DFT results

According to PBEsol, monoclinic VTiGeSi3 (No. 5) (remark: without LO-TO splitting) has a top zone-centre optical mode of 436 cm^-1.